{"formula": "Ce2ReAl3", "sg": "P63/mmc", "xc": "r2SCAN", "V_zz at the Re nucleus [×10²¹ V/m²]": -2.90, "EFG asymmetry (Re)": 0.30, "Re NQCC (absolute value) [MHz]": 136, "max. NQR freq. (Re) [MHz]": 40.1, "V_zz at the Al nucleus [×10²¹ V/m²]": -2.35, "EFG asymmetry (Al)": 0.09}
{"formula": "Ba2CaPd4Bi3", "sg": "P-4m2", "xc": "r2SCAN+rVV10", "V_zz at the Ba nucleus [×10²¹ V/m²]": 3.51, "EFG asymmetry (Ba)": 0.87, "Ba NQCC (absolute value) [MHz]": 20.0, "max. NQR freq. (Ba) [MHz]": 11.2, "V_zz at the Ca nucleus [×10²¹ V/m²]": 3.42, "EFG asymmetry (Ca)": 0.00}
{"formula": "TiV2O6", "sg": "Cm", "xc": "r2SCAN+U", "V_zz at the Ti nucleus [×10²¹ V/m²]": 5.50, "EFG asymmetry (Ti)": 0.75, "Ti NQCC (absolute value) [MHz]": 32.9, "max. NQR freq. (Ti) [MHz]": 6.62}
{"formula": "Cs3RbF", "sg": "P21/c", "xc": "r2SCAN+rVV10", "V_zz at the Rb nucleus [×10²¹ V/m²]": -0.20, "EFG asymmetry (Rb)": 0.99, "Rb NQCC (absolute value) [MHz]": 0.633, "max. NQR freq. (Rb) [MHz]": 0.364, "V_zz at the F nucleus [×10²¹ V/m²]": -0.19, "EFG asymmetry (F)": 0.88}